## InSn2Sb3 (space group No. 63)
r²SCAN results
density of states within about 0.4 eV of the Fermi level: 0.481 states/eV per atom